| formula | symmetry | system | functional | remark | result |
|---|---|---|---|---|---|
| Zr2TaNb5N5 | Pmm2 | Sb substituting for Nb (site 4 of 5), 1 in 10 | PBE | doubtful: it includes the strain energy of another functional's geometry | energy of substitution 4.03 eV |
| WMoSe4 | P-3m1, #164 | In-on-Mo substitution (InMo), 1 in 6 | r²SCAN+rVV10 | doubtful: the moment doesn't fit the electron count, so bands are partly filled on this k-mesh | net magnetic moment of the simulation cell (spin only) 0.750 μB; largest local spin magnetic moment μ_spin 0.257 μB |
| Cd4HgTe2Se3 | Cm, #8 | - | r2SCAN | - | directionally averaged hole effective mass (harmonic mean) 0.160 m_0; mixing energy relative to Cd4HgTe5 and Cd4HgSe5 in the Imm2 structure 13.81 meV per atom |
| PdInSn2(11-20) surface | P-3m1, #164 | 4.5 Å film | PBE | doubtful: it includes the strain energy of another functional's geometry | E_surf 0.58 J/m^2 |
| Ta2Nb2C3 | R3m, #160 | - | PBE | - | DOS within ~0.4 eV of E_F 0.349 states/eV per atom |
| HfZrC2 | P-6m2 | (11-20) surface, 6.7 Å film | MACE-MPA-0 (machine-learned potential) | - | E_surf 2.64 J/m^2 |
| Hf2TaNbC4 | P4/mmm | - | PBE | - | DOS within ~0.2 eV of E_F 0.280 states/eV per atom; G_Hill 206.6 GPa; modulus of elasticity (Hill average) 496.6 GPa; elastic stiffness c11 540.5 GPa; elastic stiffness c12 177.1 GPa; elastic stiffness c13 111.0 GPa |
| Y2ScAl2InN6 | C2/m, #12 | - | PBEsol | - | enthalpy of formation -1.23 eV per atom |
| Ga5Sb3PAs | P1 | - | PET-OMat-S+D3(BJ) (machine-learned potential) | - | enthalpy of formation -0.17 eV per atom |
| high-temperature clinoenstatite (MgSiO3) | C2/c, #15 | N-on-O substitution (NO) (3-fold site), 4.17% N | LDA | - | net magnetic moment of the simulation cell (spin only) 1 μB; largest local spin magnetic moment μ_spin 0.818 μB |
| TiMoN(110) surface | I41md, #109 | 4.4 Å film | PBE | - | electron work function 3.59 eV |
| K6BiSbS8 | Cm | Sr substituting for K (site 1 of 4), 16.7% Sr | PBE | - | unit-cell parameter a 11.28 Å; b-axis length 11.27 Å; lattice constant c 7.664 Å; average distance from the dopant site to its 13 nearest neighbors 3.629 Å; change in average atomic volume -2.026 % |